With HSE12s, we obtain for the (010) facet of BaCu$_2$P$_4$ in Fddd (12.6 Å film) a computed energy gap of 0.00 eV. With HSE06 hybrid DFT, we obtain for Ga$_3$AlSb$_2$As$_2$ in Amm2 a computed energy gap of 0.62 eV. With HISS, we obtain for the (10$\bar{1}$0) facet of LaRuIn in P$\bar{6}$2m (19.3 Å film) a computed energy gap of 0.00 eV. Calculations on the (100) facet of Ti$_2$Ru in I4/mmm (6.1 Å film) with HSE06 hybrid DFT yield a computed energy gap of 0.00 eV.